Within a mean-field microkinetic model on optB88-vdW//rev-vdW-DF2 (worse than guessing on published processes), thermal-mode ALD Ru on Ru(0001) (precursor: Ru3(CO)12, co-reactant: N2O) (doses: 10 Pa for 2 s then 100 Pa for 10 s, with 5 s purges) (remark: this model missed its lab check; the model has no sink for the precursor's carbon, so any that stays limits growth) is found to have a lowest temperature of the ALD window (scanned from 50 to 400 °C) of 50 °C.